Simulation summary

* Ga₃P₂As [P3m1, No. 156], aluminum substituting for gallium (site 2 of 6), 1 in 24: PBEsol substitution energy -0.3 eV
* Sr₂Ca₆Ir [Fm3̄m, No. 225], palladium substituting for iridium, 1 in 4: HSE06 substitution energy -0.6 eV
* Y5Co2Pt [Fmmm], Zn substituting for Co, 1 in 8: r2SCAN (remark: doubtful: it includes the strain energy of another functional's geometry) substitution energy -0.2 eV
* NbTi₂Si₂C₅ [P3m1, No. 156], nitrogen substituting for carbon (next to 3 Si and 1 Ti), 1 in 15: BEEF-vdW (remark: doubtful: it includes the strain energy of another functional's geometry) substitution energy -1.0 eV
* Ta₂Cr₂O₁₁ [R3̄m, No. 166], sulfur substituting for oxygen (site 3 of 3), 1 in 22: r²SCAN+rVV10 substitution energy 2.3 eV
* Pt₂In₃ [P3̄m1, No. 164], arsenic substituting for platinum, 1 in 12: r2SCAN (remark: doubtful) substitution energy 2.2 eV
* alpha-GeTe [R3m, No. 160], titanium substituting for germanium, 1 in 16: PET-OMat-S (machine-learned potential) substitution energy -0.3 eV
* Al₆PAs₅ [Cm, No. 8], zinc substituting for aluminum (site 3 of 4), 1 in 18: PBEsol substitution energy 1.3 eV
* MgCu2Zn10 [P-1], Au substituting for Cu (site 2 of 2), 1 in 4: HSE06 substitution energy -0.3 eV
* monoclinic As₂Te₃, cobalt substituting for tellurium (site 3 of 3), 1 in 18: PET-OMat-S (machine-learned potential) (remark: doubtful: it includes the strain energy of another functional's geometry) substitution energy 1.6 eV
* CrPd9Au2 [P4/mmm], In substituting for Au, 1 in 4: AM05 (remark: not the ground state; doubtful: it includes the strain energy of another functional's geometry) substitution energy -1.6 eV
* CdZn₂Se₃ [I4̄m2, No. 119], silver substituting for cadmium, 1 in 5: HSE06 (remark: doubtful: it includes the strain energy of another functional's geometry) substitution energy 2.2 eV